Computed values

When Rh₄Cu in R3̄m, rhombohedral is calculated with r2SCAN, the principal plasma energy ratio ħω_p,mid/ħω_p,max is 1, the integrated solar absorptance A_sol of an optically flat surface is 18 %, the visible light transmission (VLT) at 10 nm film thickness is 13 %, the localized surface plasmon resonance quality factor −ε_1/ε_2 at 633 nm is 1.18, the reflectivity R(λ = 633 nm) is 81 % and the difference in reflectivity between polarization directions at a wavelength of 633 nm is 1 points.